First-principles data

SiOCH model surface of methylated a-SiO2 (2.8 Si-CH3/nm², 1.4 OH/nm²), reaction O-H* + MoCp2H2 → O-MoH(C5H5)2* + H2 (MoCp2H2 = bis(cyclopentadienyl)dihydridomolybdenum), supercell area 1.45 nm², p_gas = 10 Pa; transition-state theory on rev-vdW-DF2//r²SCAN+rVV10 (remark: this method missed its lab check on sticking probabilities; one patch of a glass that a learned potential made; the slab may have a lower form; with estimated vibrations); activation energy for reaction out of the adsorbed state from the Arrhenius equation at 250 °C: 1.76 eV; decadic logarithm of the rate coefficient in s⁻¹ for reaction out of the adsorbed state at 250 °C: -4.6; log10(k_rev/s⁻¹) at 250 °C: -2.8; log10 of the reactive sticking coefficient at 250 °C: -15.3
amorphous Si3N4 with 4.3 NH2 and 4.3 NH per 100 Å² of surface, reaction N-H* + Hf(NEtMe)4 → N-Hf(NEtMe)3* + HNEtMe (Hf(NEtMe)4 = tetrakis(ethylmethylamido)hafnium) at a full inhibitor layer of acetic acid (bound by AcOH + NH2* → C2H3O2* + NH3; 4.3 per nm²), supercell area 1.16 nm², p_gas = 10 Pa; transition-state theory on rev-vdW-DF2//r²SCAN+rVV10 (remark: not checked against measurements; crowded by its periodic images; its edge-sharing tetrahedra may be unusually reactive; one patch of a glass that a learned potential made; the slab has a lower form; with estimated vibrations); activation energy for reaction out of the adsorbed state from the Arrhenius equation at 250 °C: 2.09 eV; decadic logarithm of the rate coefficient in s⁻¹ for reaction out of the adsorbed state at 250 °C: -10.2